Simulation summary

FeSi-type CoSi, +1.5% equibiaxial strain in (111), other strain components zero / DFT (PBE) / average nearest-neighbor distance 2.333 Å / shortest bond length from Si to its first coordination sphere 2.314 Å / maximum first-shell bond length around silicon 2.787 Å
Ta$_2$N$_2$PCl (space group Pc), +2% equibiaxial strain in (010), other strain components zero / DFT (PBE) / average nearest-neighbor distance 2.237 Å / shortest bond length from P to its first coordination sphere 2.546 Å / maximum first-shell bond length around phosphorus 2.563 Å
ZrTiS$_2$Se$_2$, isolated sheet / DFT (PBEsol) / average nearest-neighbor distance 2.482 Å / geometric thickness (center to center of the outermost atoms) 3.190 Å / unit-cell edge length a 3.552 Å / lattice parameter b 6.159 Å / mean Ti-site bond distance (CN = 6) 2.495 Å
NbC (space group Fm$\bar{3}$m), keeping the ZrC lattice / DFT (r2SCAN) / average nearest-neighbor distance 2.357 Å / mean Nb-site bond distance (CN = 6) 2.357 Å
NiCr$_2$Se$_4$ (space group Fd$\bar{3}$m), +1.5% strain along the [001] axis, no transverse cell relaxation / DFT (PBE) (remark: doubtful) / average nearest-neighbor distance 2.398 Å / shortest bond length from Ni to its first coordination sphere 2.346 Å / maximum first-shell bond length around nickel 2.346 Å
Ge$_2$SSe, isolated sheet, ε$_{biax}$ = +0.5% in plane / DFT (PBEsol) / average nearest-neighbor distance 2.442 Å / geometric thickness (center to center of the outermost atoms) 2.489 Å / shortest bond length from Ge to its first coordination sphere 2.369 Å / maximum first-shell bond length around germanium 2.644 Å
GeSiO$_4$ (space group P2), keeping the SnSiO$_4$ lattice / DFT (PBE) / average nearest-neighbor distance 1.676 Å / mean Ge-site bond distance (CN = 4) 1.765 Å
SnSi$_3$ (space group Pmma), keeping the GeSi$_3$ lattice / DFT (PBE) / average nearest-neighbor distance 2.353 Å / mean Sn-site bond distance (CN = 4) 2.583 Å